Simulation summary

vdW-DF-C09 predicts that LiSbS2 [P4/mmm] has a formation energy per atom of -0.84 eV per atom.
PET-MAD-S 1.6 (machine-learned potential) gives ZnCdHg2S4 [Pm] (1 + 1 superlattice) a formation energy per atom of -0.56 eV per atom.
SCAN predicts that CaSnF2I2 [P4mm] (remark: doubtful: it includes the strain energy of another functional's geometry) has a formation energy per atom of -2.28 eV per atom.
AM05 predicts that Ti2W2CN [Imm2] (remark: doubtful: it includes the strain energy of another functional's geometry) has a formation energy per atom of -0.60 eV per atom.
DFT (PBE) gives MgGeAs2 [I-42d] a formation energy per atom of -0.27 eV per atom.
PET-OMAD-S+D3(BJ) (machine-learned potential) predicts that a nanosheet of Y2Te2Se has a formation energy per atom of -1.40 eV per atom.
DFT (PBEsol) predicts that ordered Zn0.5Hg0.5S [P3m1] has a formation energy per atom of -0.49 eV per atom.
DFT-LDA gives ordered MnSTe0.5Se0.5 [P2/m] (2 + 2 superlattice) (remark: doubtful: it includes the strain energy of another functional's geometry) a formation energy per atom of -0.41 eV per atom.
DFT (PBEsol) predicts that V2GaP [P6_3/mmc] (remark: doubtful: it includes the strain energy of another functional's geometry) has a formation energy per atom of -0.44 eV per atom.
DFT (r2SCAN) gives ordered Fe2SbTe0.5Se0.5 [P-6m2] (1 + 1 superlattice) (remark: doubtful: it includes the strain energy of another functional's geometry) a formation energy per atom of 0.17 eV per atom.
DFT (r2SCAN) gives LaThAg4 [P6/mmm] (2 + 2 superlattice) a formation energy per atom of -0.22 eV per atom.
DFT (PBE) predicts that orthorhombic NiGe [Pnma] has a formation energy per atom of -0.31 eV per atom.
DFT (r2SCAN) predicts that Zr2SnSiO8 [I-4m2] has a formation energy per atom of -2.99 eV per atom.
DFT (PBE) gives ordered Zn0.5Hg0.5HfO3 [R32] (1 + 1 superlattice) a formation energy per atom of -2.43 eV per atom.
PET-OMat-S (machine-learned potential) gives a sheet of Pt3Se4Te2 (remark: doubtful: it includes the strain energy of another functional's geometry) a formation energy per atom of -0.37 eV per atom.
DFT (PBEsol) predicts that PbHfO3 [P4mm] has a formation energy per atom of -2.65 eV per atom.
MACE-MPA-0 (machine-learned potential) predicts that HfTiN2 [C2/m] has a formation energy per atom of -1.79 eV per atom.
rSCAN predicts that a nanosheet of CrPI (remark: doubtful: it includes the strain energy of another functional's geometry) has a formation energy per atom of 0.01 eV per atom.
MACE-MPA-0 (machine-learned potential) gives CsKNa2Au4 [Pmmm] (2 + 2 superlattice) a formation energy per atom of -0.27 eV per atom.
DFT (r2SCAN) predicts that HgPbMg2Se4 [P3m1] (2 + 2 superlattice) has a formation energy per atom of -0.88 eV per atom.
PET-OMat-S (machine-learned potential) predicts that CoPd [P-6m2] has a formation energy per atom of 0.10 eV per atom.
SevenNet-l3i5 (machine-learned potential) predicts that LaScTaNbO8 [I-4] (1 + 1 superlattice) has a formation energy per atom of -3.06 eV per atom.
DFT (PBEsol) predicts that NaLaTi2O6 [P4/mmm] has a formation energy per atom of -3.17 eV per atom.
DFT (PBEsol) predicts that Pt3PdSi4 [Pm] has a formation energy per atom of -0.71 eV per atom.